Compound; Symmetry; System; Functional; Cubic forces at classical thermal displacements percent of harmonic; Four phonon percent of heat carrying phonons scattering; Tunnelling percent of conductivity
rhombohedral CaBi₂Se₄; R-3m; at 300 K; r2SCAN+rVV10; 21; 8; 6
FeGa2S4; I-42m; at 600 K; DFT-r2SCAN; 26; 13; 2
Sn5Se4; P21/c; at 300 K; r2SCAN+rVV10; 23; 17; 29
delafossite copper indium oxide; R-3m; at 300 K; DFT-r2SCAN; 19; 10; 0.00
cubic ZnSc₂Se₄; Fd-3m; at 300 K; DFT-r2SCAN; 20; 7; 4
orthorhombic Zr₃AlN; Cmcm; at 300 K; DFT-r2SCAN; 13; 3; 1
NaErS2; R-3m; at 600 K; DFT-r2SCAN; 28; 16; 6
FeGaTeO6; P-31c; at 600 K; r2SCAN+U; 18; 6; 13
tetragonal Ag₂MnAlSe₄; I-4; at 300 K; r2SCAN+rVV10; 25; 29; 11
rhombohedral HgGa₄As₄S; R3m; at 600 K; DFT-r2SCAN; 25; 26; 6
moncheite (platinum ditelluride); -; at 600 K; r2SCAN+rVV10; 25; 12; 1
orthorhombic cerium disulfide; Pnma; at 300 K; DFT-r2SCAN; 17; 5; 7
rhombohedral Ba₄NiO₆; R-3c; at 300 K; r2SCAN+U; 17; 5; 9
huntite-type erbium aluminium borate; -; at 600 K; DFT-r2SCAN; 16; 10; 21
Ca2ScAlS5; Cmc21; at 300 K; DFT-r2SCAN; 19; 13; 14
tetragonal SrMnSn; P4/nmm; at 300 K; DFT-r2SCAN; 20; 8; 2